Calculated properties

compound	space group	system	method	remark	result
Pd6SnSb2 (palladium tin antimonide)	No. 189	-	PET-OMat-S (machine-learned potential)	-	polycrystalline shear modulus in the Voigt-Reuss-Hill approximation 35.77 GPa; Hill Young's modulus EH 98.20 GPa; elastic modulus C11 202.6 GPa; elastic modulus C12 127.3 GPa; elastic modulus C13 108.1 GPa; elastic modulus C33 126.1 GPa
Sn3Ge2Si7	No. 8	-	r2SCAN	-	length of lattice vector a 13.43 angstrom; unit-cell edge length b 4.049 angstrom; c lattice constant 11.56 angstrom
Sc3Pt7Si4 (scandium platinum silicide)	No. 2	neutral missing Pt atom (v_Pt) (next to 5 Pt, 4 Sc and 3 Si), 28-atom cell, from the pure elements	PBEsol	-	ΔEf 2.17 eV
Hg2Zn3CdS2Se4	P1	-	PBEsol	doubtful: it relaxed to a cell whose proportions differ from the given one's by over 8%	electron effective mass m* 0.04 m0
WTi3GeSi7	No. 3	neutral missing Si atom (v_Si) (site 6 of 7), 36-atom cell	r2SCAN	-	mean radial shift ⟨Δr⟩ of the defect's first neighbours (negative if inward) -0.032 angstrom; largest host-atom relaxation distance 0.211 angstrom
FeIr4Rh3 intermetallic	No. 12	-	PBEsol	without LO-TO splitting	highest phonon wavenumber at q = 0 (without LO–TO splitting) 248 cm-1
Ag2AuGeSe4	No. 82	Ag-site Sb (Sb_Ag) (site 2 of 2), 1 in 8	r2SCAN	-	energy of substitution -0.26 eV
chalcopyrite CdGeAs2	I-42d	Sc substituting for Cd, 1 in 10	HSE06	doubtful: it includes the strain energy of another functional's geometry	energy of substitution -0.73 eV